Crystal  Case  Functional  Remark  Result
TaBr adsorbed on Al-terminated Al3Ta(110)  -  r²SCAN+rVV10//rev-vdW-DF2  the same calculation in rev-vdW-DF2 missed its lab check  E_f [reference phases: Ta(s), HBr(g), H2(g)] -0.33 eV
SiHF2 adsorbed on Si-terminated C49-TiSi2(021) (axes a < c < b)  -  RPBE//rev-vdW-DF2  the same calculation in rev-vdW-DF2 missed its lab check  formation energy relative to HF(g), SiH4(g) and H2(g) -2.40 eV
fluorine-on-oxygen substitutional defect in amorphous indium-gallium-zinc oxide (In:Ga:Zn molar ratio of 1:3:2)  at an O site originally bonded to Ga at 1.84 Å, Ga at 1.85 Å, Zn at 1.99 Å, Fermi level at the conduction band minimum, against ½F2 and ½O2  HISS  a learned potential made the glass; not checked against measurements; one site in one model; the ion has left its site, so it's more like an interstitial near a neutral vacancy  E_form, charge state -1 0.28 eV
O-site F dopant in low-density a-InGaZnO4 (5.24 g/cc)  at an O site originally bonded to Ga at 1.84 Å, Ga at 1.84 Å, Zn at 2.04 Å, Fermi level at the conduction band minimum, against ½F2 and ½O2  HISS  a learned potential made the glass; not checked against measurements; one site in one model; the ion has left its site, so it's more like an interstitial near a neutral vacancy  E_form, charge state -1 0.31 eV
CCHCHCC adsorbed on the Mo/N-terminated (001) surface of β-Mo2N  -  rev-vdW-DF2  this method missed its lab check  formation energy referenced to gas-phase CH4 and H2 5.24 eV
Ru(OH) adsorbed on Ru(10-15)  -  rev-vdW-DF2  this method missed its lab check  E_f [reference phases: Ru(s), H2O(g), H2(g)] -0.52 eV
interstitial F in amorphous Ga-Zn oxide (Ga:Zn = 2:1)  at a site where it rests at charge -1 as a fluoride ion, with F bonded to Ga at 1.93 Å, Ga at 1.99 Å, Fermi level at the conduction band minimum, against ½F2  r²SCAN  a learned potential made the glass; not checked against measurements; one site in one model  E_form, charge state -1 -3.45 eV
holes self-trapped as a peroxide in the +2 charge state in amorphous gallium zinc oxide (Ga:Zn atomic ratio 5:1)  on atoms within a few Å of an O site at the top of the valence band, originally bonded to Ga at 1.81 Å, Zn at 1.88 Å, Zn at 1.96 Å, Fermi level at the conduction band minimum, against the perfect film  DD-PBE0  a learned potential made the glass; not checked against measurements, and a related check on crystals missed; one site in one model  E_form, charge state +2 6.65 eV
interstitial oxygen in amorphous indium gallium oxide (In:Ga = 1:1)  at a site where it rests at charge 0 as a peroxide ion, with O bonded to Ga at 1.90 Å, In at 2.18 Å, In at 2.53 Å, and O bonded to In at 2.13 Å, In at 2.43 Å, Fermi level at the conduction band minimum, against ½O2  r²SCAN  a learned potential made the glass; not checked against measurements, and a related check on crystals missed; one site in one model  E_form, charge state 0 1.00 eV; E_form, charge state -2 -0.68 eV
MoH adsorbed on Mo(111)  -  r²SCAN+rVV10//rev-vdW-DF2  the same calculation in rev-vdW-DF2 missed its lab check  E_f relative to Mo(s) and H2(g) -0.52 eV
surface-bound SiClF on silicon-terminated Mo3Si(110)  -  r²SCAN+rVV10//rev-vdW-DF2  the same calculation in rev-vdW-DF2 missed its lab check  formation energy (gas-phase reference states: HF, SiH4, HCl, H2) -2.91 eV
Ni(Me-amd) adsorbed on Al/Ni-terminated NiAl(110) precovered with 4.9 CN per nm²  1.64 nm² cell, Me-amd: N,N'-dimethylacetamidinate  rev-vdW-DF2  this method missed its lab check on clean surfaces  formation energy relative to Ni(s), CH4(g), NH3(g) and H2(g) 3.19 eV
interstitial O2 in amorphous In-Zn-O (In:Zn = 1:5)  at a site beside a void where it rests at charge -1 as a superoxide ion, with O bonded to Zn at 2.11 Å, Zn at 2.12 Å, and O bonded to Zn at 2.22 Å, Fermi level at the conduction band minimum, against O2 gas  DD-PBE0  a learned potential made the glass; not checked against measurements, and a related check on crystals missed; without dispersion; one site in one model  E_form, charge state -1 0.92 eV; E_form, charge state -2 0.41 eV
Ni(cyclo[CCHCHCHCH])(CH2CHCH2) adsorbed on Ni/Si-terminated NiSi(111)  -  optB88-vdW//rev-vdW-DF2  the same calculation in rev-vdW-DF2 missed its lab check  E_f [reference phases: Ni(s), CH4(g), H2(g)] 7.02 eV
the W vacancy on bcc W(211)  ideal cut  RPBE  not checked against measurements  E^f with respect to bulk 1.13 eV
Nb(cyclo[CCHCHCHCH]) adsorbed on Si-terminated NbSi2(10-12)  -  r²SCAN+rVV10//rev-vdW-DF2  the same calculation in rev-vdW-DF2 missed its lab check  E_f [reference phases: Nb(s), CH4(g), H2(g)] 4.38 eV
single Si vacancy in the near-interface region of Si4O5N2 on (001)-oriented Si  0.6 Å into the Si from interface 2, at a site bonded to 2 O + 2 Si, Fermi level at the VBM of Si, against Si  r²SCAN  one site in one model; a nearby site is lower; a lower state of another sort isn't counted; the defect moves or rebonds away from this site; includes a wider rearrangement of the stack; probably a metastable form; not checked against measurements  E_form(q = -2) 4.49 eV
nitrogen-on-oxygen substitutional defect in amorphous indium-gallium-zinc oxide (In:Ga:Zn molar ratio of 2:1:2)  at an O site originally bonded to Ga at 1.94 Å, Zn at 1.98 Å, Zn at 1.99 Å, In at 2.22 Å, Fermi level at the conduction band minimum, against ½N2 and ½O2  HSE06 (relaxed in HSE06)  a learned potential made the glass; not checked against measurements, and a related check on crystals missed; one site in one model  E_form, charge state -1 3.98 eV
chlorine-on-oxygen substitutional defect in amorphous indium-gallium-zinc oxide (In:Ga:Zn molar ratio of 4:2:3)  mean over sites, Fermi level at the conduction band minimum, against ½Cl2 and ½O2  DD-PBE0  a learned potential made the glass; not checked against measurements; some of its traps are shallow in r2SCAN, and may ionise in a larger cell  E_form, charge state -1 3.24 eV
Rh(CH3C(O)CC(CH3)O)(CO)2/RhAl(110) (Al/Rh-terminated)  -  r²SCAN+rVV10//rev-vdW-DF2  the same calculation in rev-vdW-DF2 missed its lab check  formation energy relative to Rh(s), CH4(g), H2O(g) and H2(g) 8.12 eV
F on O's site in amorphous In-Ga-Zn oxide (In:Ga:Zn = 2:1:3)  at an O site originally bonded to In at 2.05 Å, Zn at 2.16 Å, In at 2.28 Å, In at 2.29 Å, Fermi level at the conduction band minimum, against ½F2 and ½O2  HISS  a learned potential made the glass; not checked against measurements; one site in one model; the ion has left its site, so it's more like an interstitial near a neutral vacancy  E_form, charge state -1 1.10 eV
cyclo[C(CH2CH3)(O)CHCHCHCH] adsorbed on Co(0001)  -  rev-vdW-DF2  this method missed its lab check  formation energy relative to CH4(g), H2O(g) and H2(g) 6.00 eV
H_i in the interfacial region of SiO2 on Si(110)  0.0 Å into the Si from interface 2, bonded to 1 O at charge +1, bonded to 1 Si at charge -1, Fermi level at the VBM of Si, against H2 molecules  HSE  one site in one model; its depth differs with its charge; not checked against measurements  E_form(q = +1) 0.33 eV
SiH3/Rh(111) with 1.9 acac nm⁻² preadsorbed  1.57 nm² cell, acac: acetylacetonate  RPBE//rev-vdW-DF2  the same calculation in rev-vdW-DF2 missed its lab check on clean surfaces; an adsorbed state may be short-lived  formation energy referenced to gas-phase SiH4 and H2 -1.08 eV
nitrogen-on-oxygen substitutional defect in amorphous indium-gallium-zinc oxide (In:Ga:Zn molar ratio of 2:1:1)  at an O site originally bonded to Zn at 1.98 Å, In at 2.07 Å, In at 2.15 Å, In at 2.28 Å, Fermi level at the conduction band minimum, against ½N2 and ½O2  HSE  a learned potential made the glass; not checked against measurements, and a related check on crystals missed; a single hole may be bound too weakly; one site in one model  E_form, charge state 0 5.09 eV
surface-bound BN on silicon-terminated NiSi2(111)  -  optB88-vdW//rev-vdW-DF2  the same calculation in rev-vdW-DF2 missed its lab check  formation energy relative to BH3(g), NH3(g) and H2(g) -0.13 eV
amorphous indium gallium oxide (2:1 In:Ga) with one O replaced by F  at an O site originally bonded to Ga at 1.85 Å, In at 2.17 Å, In at 2.18 Å, Ga at 2.23 Å, Fermi level at the conduction band minimum, against ½F2 and ½O2  HSE  a learned potential made the glass; not checked against measurements; one site in one model  E_form, charge state +1 -0.75 eV; E_form, charge state -1 1.01 eV
interstitial oxygen in amorphous indium gallium oxide (In:Ga = 1:5)  at a site where it rests at charge 0 as a peroxide ion, with O bonded to Ga at 1.91 Å, Ga at 2.04 Å, and O bonded to Ga at 2.08 Å, Ga at 2.21 Å, Fermi level at the conduction band minimum, against ½O2  r²SCAN  a learned potential made the glass; not checked against measurements, and a related check on crystals missed; a single hole may be bound too weakly; one site in one model; includes a lasting rearrangement of the glass  E_form, charge state -1 -0.31 eV
holes self-trapped as a peroxide in the +2 charge state in amorphous indium zinc oxide (In:Zn atomic ratio 1:1)  on atoms within a few Å of an O site at the top of the valence band, originally bonded to Zn at 1.97 Å, Zn at 2.05 Å, In at 2.15 Å, In at 2.19 Å, Fermi level at the conduction band minimum, against the perfect film  HSE  a learned potential made the glass; not checked against measurements, and a related check on crystals missed; one site in one model; includes a lasting rearrangement of the glass  E_form, charge state +2 2.01 eV
adsorbed MoBr2 on tetragonal MoSi2(112) (Si termination, 12.1 O/nm² preadsorbed)  1.24 nm² cell  rev-vdW-DF2  this method missed its lab check on clean surfaces; the surface itself rearranges; a bond is so stretched that an adsorbate may be little more than its pieces; the layer has a lower arrangement that the search missed; may include a further rebuilding of the surface  E_f [reference phases: Mo(s), HBr(g), H2(g)] -1.22 eV; change in adsorbate binding energy from the clean surface (positive = weakened, negative = strengthened) 1.86 eV
defect of charge +2 consisting of holes self-trapped as a peroxide in an amorphous oxide of indium, gallium and zinc in the atomic ratio 3:1:2  on atoms within a few Å of an O site at the top of the valence band, originally bonded to Zn at 1.95 Å, Zn at 2.00 Å, In at 2.08 Å, Zn at 2.39 Å, Fermi level at the conduction band minimum, against the perfect film  DD-PBE0  a learned potential made the glass; not checked against measurements, and a related check on crystals missed; one site in one model  E_form, charge state +2 2.65 eV
RhH(PF3)2 adsorption on Si-terminated MnP-type RhSi(011), axes ordered b < a < c  -  optB88-vdW//rev-vdW-DF2  the same calculation in rev-vdW-DF2 missed its lab check  formation energy relative to Rh(s), HF(g), PH3(g) and H2(g) -6.17 eV